According to r²SCAN, scheelite-type ScVO4 [I41/a] has an E_f of -3.1 eV atom⁻¹.
At the PBEsol+DMFT level, MnFe4Pt3 [Pm] (-1% biaxial strain in the (001) plane) shows a largest persistent d-electron local moment in the paramagnet of 2.365 μB and a maximum equal-time d-shell moment of 2.854 μB.